First-principles data

At the r2SCAN+SOC level, Li2Sr6SbAsO12 [R-3, no. 148] (under biaxial strain of +1.6% in the (11-20) plane, other dimensions fixed) shows a mean electron effective mass of 0.44 electron masses.
At the r²SCAN level, RbAgO [I4/mmm] (-1% biaxial strain in the (100) plane) shows a lattice constant c of 5.743 Å, a density of 4.805 g/cm³, a mean distance to the nearest neighbour of 2.308 Å, a shortest distance from O to its first shell of neighbours of 2.050 Å, a longest distance from O to its first shell of neighbours of 2.051 Å and a strain normal to the (100) plane of 0.809 %. In the lab, unstrained RbAgO (I4/mmm) shows a = 10.025, c = 5.67 Å.
According to GGA-PBEsol, SrZrCo4As4 [C2/m, no. 12] (without spin polarization) has a lattice constant a of 10.70 Å, a lattice constant b of 3.899 Å, a lattice constant c of 7.823 Å, a density of 7.787 g/cm³ and a mean distance to the nearest neighbour of 2.413 Å.
According to vdW-DF-cx, KLaSnRuO6 [F-43m, no. 216] has a net magnetic moment of 0.2 μB per atom.
At the MACE-MPA-0 (machine-learned potential) level, Rh5PtB6 [R32, no. 155] shows a formation energy of -0.4 eV per atom.
According to r²SCAN, Ba2SrTi3O9 [Cm, no. 8] has a mean electron effective mass of 0.91 electron masses.
At the rev-vdW-DF2 level, WMoS2Te2 [P-6m2, no. 187] (+1% (10-10) biaxial strain) shows a volume of 22 Å³ per atom.
According to GGA-PBEsol, anti-CdCl2-type cesium monoxide (-1.2% (0001) biaxial strain) (remark: without LO-TO splitting) has a highest zone-center phonon frequency of 297 cm⁻¹.